DFT results

| Compound | Case | Theory | Remark | Log10 of the net rate per site in s⁻¹, ignoring competing reactions (150 °C) | Log10 of the net rate per site in s⁻¹, ignoring competing reactions (250 °C) | Log10 of the net rate per site in s⁻¹, ignoring competing reactions (350 °C) |
|---|---|---|---|---|---|---|
| amorphous SiO2 with 4.1 OH/nm² | reaction [C5H9O2]* + Hf(NMe2)4 → NMe2* + [C5H9O2]Hf(NMe2)3 (Hf(NMe2)4 = tetrakis(dimethylamido)hafnium) at a full inhibitor layer of pivalic acid (bound by tBuCOOH + OH* → C5H9O2* + H2O; 2.8 per nm²), less one molecule per cell,, 1.45 nm² supercell, gas pressure 10 Pa | transition-state theory on HSE06-D3(BJ)//r2SCAN+rVV10 | not checked against measurements; an unconfirmed saddle; one patch of a glass that a learned potential made; the separated products may be too high; the slab has a lower form; with estimated vibrations | -11.9 | -10.7 | -9.8 |